- TaWSe4 in C2/m, no. 12, freestanding sheet, 1 monolayer: PBE+D3(BJ) cleavage energy Ecl 0.60 J/m²